amorphous SiO2 with 4.1 F per nm², C atom (bonded to 3 H and N; one of 6 alike) of intact adsorbed HfCp(NMe2)3, coverage 0.69 per nm² by HSE06 ΔSCF on r²SCAN+rVV10 geometries (remark: not checked against measurements; one small patch, and a learned potential made the glass; the surface is metastable, as it has a lower form) => C 1s core-level shift relative to C bonded to 3 H and one N in gas-phase CpHf(NMe2)3 0.57 eV
hydroxylated α-Al$_{2}$O$_{3}$(0001) slab carrying 15.3 bridging OH groups per square nanometer of surface, C atom (bonded to 3 H and C; one of 8 alike) of intact adsorbed Ti(OiPr)4, adsorbed at a surface density of 0.73 × 10¹⁴ per cm² by HSE06 ΔSCF on r²SCAN+rVV10 geometries (remark: not checked against measurements) => core-level C 1s binding-energy shift (relative to C bonded to 3 H and C in gaseous Ti(OiPr)4) -0.74 eV
fluorinated ($\bar{1}$11) facet of m-HfO$_{2}$ (θ_F = 18.3 nm⁻²), C atom (bonded to 3 H and N; one of 6 alike) of intact adsorbed ZrCp(NMe2)3, adsorbed at a surface density of 0.76 × 10¹⁴ per cm² by HSE06 ΔSCF on r²SCAN+rVV10 geometries (remark: not checked against measurements; the surface is metastable, as it has a lower form; partly dissociated, with a bond stretched by over 18%; a bond of the surface opens) => ΔE$_{B}$(C 1s) vs. gas-phase CpZr[N(CH3)2]3 (C bonded to 3 H and N) 1.50 eV